Calculated properties

With LAK on r2SCAN geometries, we obtain for an In atom (bonded to 5 O at 2.07 to 2.24 Å) in InGaZnO₄ in a low-density amorphous state at 5.24 g/cm³ (quenched, defect-free, sample ID 6) (remark: such values missed their lab check, which had only other elements; a learned potential made the glass) a C_Q(¹¹⁵In) of 74 MHz.